First-principles data

With r2SCAN meta-GGA, we obtain for Fe4 Mn1 Si3 (Amm2) a nearest neighbours (Fe–Fe) of 2.32 Å, a nearest neighbours (Fe–Si) of 2.32 Å and a nearest neighbours (Mn–Si) of 2.40 Å.
With r2SCAN meta-GGA, we obtain for Ac1 Be1 N3 Th1 (P21/m) a volume of 16.1 Å³ per atom.
With r2SCAN+rVV10, we obtain for Cr4SnTe8 (R-3m) an energy of formation of -0.34 eV per atom.
With r2SCAN meta-GGA, we obtain for Ni7 Ta3 (P-1) a states at Fermi level with spin-orbit coupling of 0.63 per eV per atom and a cohesive energy with spin-orbit coupling of 5.76 eV/atom.
Calculations on Ga16 La4 Rh3 (P4/mmm) with r2SCAN meta-GGA yield a permittivity at 633 nm (ε1) of -0.15 and a permittivity at 633 nm (ε2) of 27.
Calculations on Ca4Ag2N (I41/amd) with r2SCAN meta-GGA yield an absorption of a small sphere in water (400 to 700 nm) of 30 μm²/μm³ and an absorption of a small sphere in water (700 to 1350 nm) of 17 μm²/μm³.
Calculations on Co1 Ge1 S1 (P21) with r2SCAN meta-GGA yield an electron mass (at 6° from [101]) of 1.1 m_e, an electron mass (at 5° from [10−1]) of 2.0 m_e and an electron mass (along b) of 4.0 m_e.
With r2SCAN meta-GGA, we obtain for P2 S1 Sc3 (P-3m1) a mean Bader basin volume (Sc) of 10.6 Å³, a mean Bader basin volume (P) of 26.7 Å³ and a mean Bader basin volume (S) of 25.8 Å³.
Calculations on Na2SiO2(OH)2·4H2O (P-1) with r2SCAN + SOC yield a r2SCAN gap with the coupling of 5.24 eV.
With r2SCAN+U, we obtain for Ba1 Dy1 Fe4 O7 (P21) a hole mass (along b) of 17 m_e and a hole mass (at 10° from a) of 39 m_e.
With r2SCAN+rVV10 shifted to the HSE06 gap, we obtain for HgCd2Te2Se (Cmc21) a refractive index at long wavelengths of 2.82, an electronic permittivity of 7.94, a refractive index at 589 nm of 3.01, a birefringence at long wavelengths of 0.024, a birefringence at 589 nm of 0.051 and an onset of direct absorption at 1 per μm of 1.08 eV.
Calculations on Ir1 Sn1 Yb1 (P-62m) with r2SCAN meta-GGA yield an interband ε2 (3 eV) of 14 and an interband ε2 (5 eV) of 8.9.